NiCoF6 [C2/c] was studied in r2SCAN+U, where its V/N equals 11.8 Å^3/atom.
NaMn2F6 [C2] was studied in r2SCAN+U, where its V/N equals 12.4 Å^3/atom.